PBE predicts that cubic Zn4S3O (space group No. 215) has a bulk modulus of 80 GPa.